Al$_{5}$GaP$_{3}$As$_{3}$ (P3m1) by r²SCAN → lowest optical-branch frequency at the BZ center (negative for an imaginary mode) 52.08 1/cm, ε$_{∞}$ (isotropic average) 8.144, polarization-averaged long-wavelength refractive index 2.854
Zr$_{3}$Nb$_{2}$N$_{5}$ (R$\bar{3}$m) by PET-OMAD-S (machine-learned potential) → lowest optical-branch frequency at the BZ center (negative for an imaginary mode) 102.4 1/cm
ZnHgSTe (P$\bar{4}$m2) by MACE-MPA-0 (machine-learned potential) → lowest optical-branch frequency at the BZ center (negative for an imaginary mode) 15.25 1/cm
CrB-type nickel monoboride, +1.5% axial strain along [001] at fixed cross-section by PET-MAD-S 1.6 (machine-learned potential) → lowest optical-branch frequency at the BZ center (negative for an imaginary mode) 180.3 1/cm
Al$_{3}$ScN$_{4}$ (P$\bar{4}$3m), lattice fixed to that of GaAl$_{3}$N$_{4}$ by GGA-PBE → lowest optical-branch frequency at the BZ center (negative for an imaginary mode) 265.6 1/cm, ε$_{∞}$ (isotropic average) 5.307
B2 CoGa (Pm-3m), -3% biaxial strain in the (001) plane by PET-MAD-S 1.6 (machine-learned potential) → lowest optical-branch frequency at the BZ center (negative for an imaginary mode) 245.7 1/cm
3R-MoS2 (R3m), +2.25% shear strain between [0001] and [11-20] by PBE+D3(BJ) → lowest optical-branch frequency at the BZ center (negative for an imaginary mode) 284.8 1/cm
Sn$_{2}$GeGa (Cm) by PET-MAD-S 1.6 (machine-learned potential) → lowest optical-branch frequency at the BZ center (negative for an imaginary mode) 46.59 1/cm
CuAl3 (Pm-3m) by GGA-PBE → lowest optical-branch frequency at the BZ center (negative for an imaginary mode) 137.2 1/cm
aluminum orthovanadate (Cmmm) by MACE-MPA-0+D3(BJ) (machine-learned potential) → lowest optical-branch frequency at the BZ center (negative for an imaginary mode) -218.1 1/cm
Nb$_{2}$AsP (Imm2), -1% (001) biaxial strain by PET-OMAD-S (machine-learned potential) → lowest optical-branch frequency at the BZ center (negative for an imaginary mode) 151.3 1/cm
Zn$_{4}$Se$_{3}$Te (Cm) by MACE-MPA-0+D3(BJ) (machine-learned potential) → lowest optical-branch frequency at the BZ center (negative for an imaginary mode) 43.25 1/cm
HfSTe, sheet, +1% biaxial strain in its plane by GGA-PBE → lowest optical-branch frequency at the BZ center (negative for an imaginary mode) 73.26 1/cm
CaF2-type cobalt disilicide, +2.4% axial strain along [111] at fixed cross-section by CHGNet 0.3.0 (machine-learned potential) → lowest optical-branch frequency at the BZ center (negative for an imaginary mode) -73.57 1/cm
HfGeSiO$_{6}$ (P2) by MACE-MPA-0 (machine-learned potential) → lowest optical-branch frequency at the BZ center (negative for an imaginary mode) -73.71 1/cm
Al$_{2}$AsSb (P3m1) by r²SCAN+D3(BJ)-ATM → lowest optical-branch frequency at the BZ center (negative for an imaginary mode) 38.56 1/cm
Ba2AgSb (Fm-3m), +1.12% shear strain between [110] and [001] by revPBE+D3(BJ) → lowest optical-branch frequency at the BZ center (negative for an imaginary mode) 67.03 1/cm
AlBNAs (P3m1) by GGA-PBEsol → lowest optical-branch frequency at the BZ center (negative for an imaginary mode) 130.3 1/cm
InGa$_{2}$P$_{2}$Sb (P3m1) by r²SCAN → lowest optical-branch frequency at the BZ center (negative for an imaginary mode) 42.39 1/cm
2H-tungsten(IV) selenide by PBE+D3(BJ) → lowest optical-branch frequency at the BZ center (negative for an imaginary mode) 26.55 1/cm, ε$_{∞}$ (isotropic average) 13.08
cubic perovskite TiSnO$_{3}$ by LDA → lowest optical-branch frequency at the BZ center (negative for an imaginary mode) -185.1 1/cm
VTaN$_{2}$ (P$\bar{6}$m2) by GGA-PBEsol → lowest optical-branch frequency at the BZ center (negative for an imaginary mode) 229.1 1/cm
WSnO$_{5}$ (Amm2) by MACE-MPA-0 (machine-learned potential) → lowest optical-branch frequency at the BZ center (negative for an imaginary mode) -60.70 1/cm
RuNi3Sn4 (R3) by PET-OMat-S (machine-learned potential) → lowest optical-branch frequency at the BZ center (negative for an imaginary mode) 84.96 1/cm
SrIr2 (Fd-3m) by GGA-PBEsol → lowest optical-branch frequency at the BZ center (negative for an imaginary mode) 28.41 1/cm
C, sheet by LAK → lowest optical-branch frequency at the BZ center (negative for an imaginary mode) 883.7 1/cm
MnBa$_{2}$HgO$_{4}$ (P4/mmm) by SevenNet-l3i5 (machine-learned potential) → lowest optical-branch frequency at the BZ center (negative for an imaginary mode) 12.46 1/cm
CuAl (P4/mmm), -1% (110) biaxial strain by PET-OMAD-S (machine-learned potential) (remark: doubtful: it relaxed to a cell whose proportions differ from the given one's by over 8%) → lowest optical-branch frequency at the BZ center (negative for an imaginary mode) 223.5 1/cm
hcp aluminium by GGA-PBE → lowest optical-branch frequency at the BZ center (negative for an imaginary mode) 141.0 1/cm
WC-type MoN (P-6m2), -1% uniaxial strain along [1-100] by GGA-PBEsol → lowest optical-branch frequency at the BZ center (negative for an imaginary mode) 502.5 1/cm
tantalum(IV) telluride (R$\bar{3}$m), +3% axial strain along [11$\bar{2}$0] at fixed cross-section by PBE+D3(BJ) → lowest optical-branch frequency at the BZ center (negative for an imaginary mode) 109.5 1/cm
TiRuIrAl (P4mm), +3% uniaxial strain along [001], other dimensions held by PET-MAD-S 1.6 (machine-learned potential) → lowest optical-branch frequency at the BZ center (negative for an imaginary mode) 120.4 1/cm